| Formula | System | Theory | Remark | Result |
|---|---|---|---|---|
| amorphous In-Zn-O with In:Zn = 2:1 | In atom (bonded to 6 O at 2.15 to 2.23 Å), quenched structure 5, no defects | r2SCAN | such values missed their lab check, which had only other elements; a learned potential made the glass; the sign means little, as η is near 1 | ¹¹⁵In quadrupolar coupling constant C_Q -138 MHz; EFG asymmetry parameter η 0.92 |
| amorphous In-Zn-O with In:Zn = 5:1 | In atom (bonded to 5 O; 3.91 Å from the defect) at an O vacancy holding one H (charge -1; as H on metal; the missing O was bonded to 3 In; nearest metals In at 1.7 Å, In at 1.9 Å, In at 2.3 Å, Zn at 3.0 Å and In at 3.8 Å) | LAK on r2SCAN geometries | such values missed their lab check, which had only other elements; a learned potential made the glass; it may ionize in a larger cell; metals trap two of the electrons, and in HSE06 such forms are almost never as stable as charge +1 | ¹¹⁵In quadrupolar coupling constant C_Q 173 MHz |
| amorphous In-Zn-O with In:Zn = 1:1 | In atom (with a share of the trapped electrons; neighbours O at 2.18, 2.23, 2.25 and 2.60 Å; nearest metal In at 3.07 Å; 1.58 Å from the defect) at an O vacancy with one H 2.2 Å away (charge -1; as H on metal; the missing O was bonded to 2 In and 1 Zn; the metals nearest to the vacant site are In at 1.6 Å, In at 1.8 Å, Zn at 2.3 Å, In at 3.2 Å and In at 3.3 Å) | r2SCAN | such values missed their lab check, which had only other elements; a learned potential made the glass; the structure isn't a minimum in HSE06; it may ionize in a larger cell; metals trap two of the electrons, and in HSE06 such forms are almost never as stable as charge +1 | ¹¹⁵In quadrupolar coupling constant C_Q -252 MHz; EFG asymmetry parameter η 0.58 |
| amorphous In-Ga-O with In:Ga = 2:1 | In atom (bonded to 5 O; to 6 O without the defect; 2.97 Å from the defect) at interstitial H (charge +1; as a hydroxyl; nearest metals In at 2.4 Å, In at 2.4 Å, In at 3.0 Å, Ga at 3.1 Å and Ga at 3.1 Å) | r2SCAN | such values missed their lab check, which had only other elements; a learned potential made the glass; the sign means little, as η is near 1 | ¹¹⁵In quadrupolar coupling constant C_Q -345 MHz; EFG asymmetry parameter η 1 |
| a-In–Ga–Zn–O with cation ratio In:Ga:Zn = 3:2:1 | In atom (bonded to 6 O; 3.11 Å from the defect) at an O vacancy (charge +2; the missing O was bonded to 2 In and 1 Ga; nearest metals Ga at 2.3 Å, In at 2.5 Å, In at 2.6 Å, Zn at 2.9 Å and In at 3.1 Å) | HSE06 on r2SCAN geometries | such values missed their lab check, which had only other elements; a learned potential made the glass | ¹¹⁵In quadrupolar coupling constant C_Q -378 MHz |